Simulation summary

* Sn₂CdO₃ (#12): PBEsol computed lowest direct band-gap energy E_dir 1.596 eV
* (112̄0) InCuSe₂ surface (#160), 8.3-Å-thick slab: PBE E_vac − E_CBM 4.55 eV [experiment: InCuSe2 (chalcopyrite, I-42d): electron affinity 4.58 eV (300 K)]
* (110) ordered CdS₀.₅Se₀.₅ surface (#123), 8.3-Å-thick slab: PBEsol work function 5.08 eV
* Ga₂In₂As₃Sb (#160), Hg-for-Ga substitution (HgGa) (site 2 of 2), 1/8 substitution: MACE-MPA-0 (machine-learned potential) substitution energy 0.75 eV
* (100) ZnTl₂GeSe₄ surface (#121), 4.0-Å-thick slab: HSE06@PBE ionisation energy 5.95 eV
* SnSSe (#11), nanosheet, 1L nanosheet: PET-MAD-S 1.6+D3(BJ) (machine-learned potential) energy of cleavage 0.29 J/m2
* MoSnPtSe₆ (#146), nanosheet, 1L nanosheet: LDA (remark: doubtful) ionisation energy 5.45 eV
* MgHf2N3I (P4/mmm), Bi substituting for Mg, 1 in 4: PBEsol DOS near E_F (about ±0.4 eV) 0.253 states/eV per atom